DFT results

| Formula | Symmetry | System | Functional | Remark | Defect formation enthalpy ΔH_f [eV] |
|---|---|---|---|---|---|
| WK3S4 | I-43m | neutral W monovacancy, relative to the pure elements, supercell of 32 atoms | r2SCAN+SOC | - | 4.52 |
| Al3In2As3Sb2 | Imm2 | neutral As monovacancy (site 1 of 3), relative to the pure elements, supercell of 50 atoms | SOGGA11 | - | 1.56 |
| MgTiO3 (magnesium titanate) | P-1 | neutral O monovacancy (next to 2 Mg and 2 Ti), relative to the pure elements, supercell of 30 atoms | optB88-vdW | doubtful: it includes the strain energy of another functional's geometry | 6.38 |
| cotunnite-type calcium fluoride | - | neutral H interstitial, Ca-rich environment, 24 atoms per supercell | PBEsol | - | 3.18 |
| GaFe3Si2 | P6/mmm | neutral C interstitial, relative to the pure elements, supercell of 36 atoms | r²SCAN | - | 2.57 |
| WMo5Al2 | P-4m2 | neutral Mo-on-Al antisite, 32-atom cell, from the pure elements | HSE06 | doubtful: it includes the strain energy of another functional's geometry | 1.99 |
| PdCo3N | Pm-3m | neutral Co antisite on the Pd site, relative to the pure elements, supercell of 35 atoms | PET-OMat-S (machine-learned potential) | - | 0.21 |
| CrLi2Cl4 | C2/c | neutral Li monovacancy (6-fold site), relative to the pure elements, supercell of 28 atoms | HSE06 | not the ground state; doubtful: it includes the strain energy of another functional's geometry | 3.02 |
| NbW3Se5Te3 | Cm | neutral Te vacancy (site 3 of 3), 24-atom cell, from the pure elements | rVV10 | doubtful: it relaxed to a cell whose proportions differ from the given one's by over 8% | 2.21 |
| Pt4SrB | P6/mmm | neutral Pt monovacancy (13-fold site), relative to the pure elements, supercell of 36 atoms | PBEsol | - | 1.88 |
| Ga6PSb5 | P3m1 | neutral Ga monovacancy (site 6 of 6), relative to the pure elements, supercell of 36 atoms | r2SCAN+D3(BJ) | doubtful | 2.10 |
| SrMg2In6 | Immm | neutral In vacancy (5-fold site), 36-atom cell, from the pure elements | r2SCAN+D3(BJ) | doubtful: a label or description may not fit the structure that was computed | 0.87 |
| Mo2WHfSi8 | Cmmm | neutral Mo monovacancy, relative to the pure elements, supercell of 24 atoms | SevenNet-0 (machine-learned potential) | - | 2.92 |
| PtSiSb | Pbca | neutral Sb antisite on the Pt site, relative to the pure elements, supercell of 24 atoms | HSE06 | doubtful: it includes the strain energy of another functional's geometry | 4.51 |
| Na3MoCl6 | P-31c | neutral Na vacancy (site 1 of 2), 40-atom cell, from the pure elements | r2SCAN+rVV10 | doubtful: the run may have ended in a false, metastable or unconverged electronic or spin state | 3.81 |
| Ga3Cu8Ca3 | P-1 | neutral Cu antisite on the Ca site (15-fold site), relative to the pure elements, supercell of 28 atoms | PBEsol | - | 1.66 |
| Ba2FeTaO6 (barium iron tantalate) | P4/mmm | neutral O monovacancy (next to 2 Fe), relative to the pure elements, supercell of 30 atoms | r²SCAN | not the ground state | 3.97 |
| SnSi7C2Ge6 | Imm2 | neutral Si monovacancy (next to 2 C and 2 Ge), relative to the pure elements, supercell of 32 atoms | SevenNet-0 (machine-learned potential) | doubtful: it relaxed to a cell whose proportions differ from the given one's by over 8% | 0.99 |
| Mg8AuAl2 | Immm | neutral H interstitial, 44-atom cell, from the pure elements | r2SCAN+SOC | doubtful: it includes the strain energy of another functional's geometry | 0.06 |
| Cd2Zn3S3Se2 | Cm | neutral Cd-on-Zn antisite (site 1 of 3), 30-atom cell, from the pure elements | PBEsol | - | 0.17 |
| Cu5Pd6Ge | Immm | neutral Cu monovacancy (next to 8 Pd), relative to the pure elements, supercell of 24 atoms | r²SCAN | - | 0.76 |
| LaNa3Cl6 | R-3 | neutral Na monovacancy (site 1 of 2), relative to the pure elements, supercell of 30 atoms | MACE-MPA-0 (machine-learned potential) | - | 3.31 |
| HfZrCr4 | F-43m | neutral Hf vacancy, 24-atom cell, from the pure elements | PET-OMat-S (machine-learned potential) | - | 4.39 |
| Al5GaSc2N8 | Cm | neutral Ga interstitial, relative to the pure elements, supercell of 32 atoms | MACE-MPA-0 (machine-learned potential) | - | 6.20 |
| Na3Ba3PBi2 | P31m | neutral F interstitial, relative to the pure elements, supercell of 27 atoms | r²SCAN | - | -4.30 |
| tetragonal YLF | - | neutral Li antisite on the Y site, relative to the pure elements, supercell of 24 atoms | LDA | doubtful: it includes the strain energy of another functional's geometry | 13.50 |
| Sn3Ge8Si | Cm | neutral Ge vacancy (site 8 of 8), 36-atom cell, from the pure elements | PET-OMat-S (machine-learned potential) | - | 1.44 |
| SnNiZr4 | P4/mcc | neutral Ni monovacancy, relative to the pure elements, supercell of 24 atoms | HSE06 | doubtful: it includes the strain energy of another functional's geometry | 2.05 |
| TiVCSi | Pmm2 | neutral C interstitial, 32-atom cell, from the pure elements | PBEsol | - | 0.06 |
| AgAu2Pd9 | P4/mmm | neutral N interstitial, relative to the pure elements, supercell of 24 atoms | r2SCAN+D3(BJ)-ATM | - | 2.48 |
| CuRb2F5 | P4/mmm | neutral F monovacancy (5-fold site), relative to the pure elements, supercell of 32 atoms | r2SCAN+D3(BJ)-ATM | - | 2.33 |
| AgTlVF6 | F-43m | neutral Tl vacancy, 36-atom cell, from the pure elements | r²SCAN | - | 1.51 |